{"compound": "B2NP", "space_group": "P-6m2", "method": "rev-vdW-DF2", "single-crystal elastic constant C44 [GPa]": 8.34}
{"compound": "SnPbSi6", "space_group": "P-42m", "method": "SevenNet-l3i5 (machine-learned potential)", "single-crystal elastic constant C44 [GPa]": 28.60, "Poisson's ratio (Hill)": 0.296, "isotropic aggregate VP [km/s]": 4.724, "polycrystalline transverse sound velocity [km/s]": 2.541, "θD from the mean sound velocity [K]": 288.6}